crystal; space group; case; theory; volume [Å³ per atom]
BaYCu2O5; P4/mmm; -1.5% equibiaxial strain in (001); PET-OMAD-S (machine-learned potential); 11.9